Simulation summary

When ZrNb2Te6 [C2/m] is calculated with optB86b-vdW (remark: doubtful: it includes the strain energy of another functional's geometry), the energy of formation is -0.56 eV/atom.

When AuSn4Sb [C2/c] is calculated with PET-OMAD-S (machine-learned potential), the energy of formation is -0.03 eV/atom.

We ran SCAN on TlSe-type In0.5Ga0.5Se [I4/mcm] (remark: doubtful: it includes the strain energy of another functional's geometry) and found that its energy of formation is -0.53 eV/atom.

We ran LAK on Rb3TaS2Se2 [Fmm2] and found that its energy of formation is -1.45 eV/atom.

We ran GAM on Al2In2NPAs2 [Pmm2] and found that its energy of formation is 0.19 eV/atom.

We ran HSE06+D3(BJ) on BiGaSnTe [R3m] (remark: doubtful: it includes the strain energy of another functional's geometry) and found that its energy of formation is -0.10 eV/atom.

We ran DFT (PBEsol) on Sc2RuZn4 [P4/nmm] and found that its energy of formation is -0.41 eV/atom.

When SnO2 [P6222] is calculated with HSE06 hybrid DFT, the energy of formation is -1.32 eV/atom. In experiments on SnO2 (tetragonal, P42/mnm), the formation enthalpy is -577.63 kJ/mol (298 K).

We ran HSE06 hybrid DFT on CoAl12 [Im-3] (remark: doubtful: it includes the strain energy of another functional's geometry) and found that its energy of formation is -0.03 eV/atom.

When Co2Pt2Ni3 [R3m] is calculated with r2SCAN meta-GGA, the energy of formation is 0.00 eV/atom.

We ran optB88-vdW on Nb3SiN [Cmcm] (remark: doubtful: it includes the strain energy of another functional's geometry) and found that its energy of formation is -0.85 eV/atom.

We ran r2SCAN meta-GGA on SrCa2Te3 [Immm] and found that its energy of formation is -1.96 eV/atom.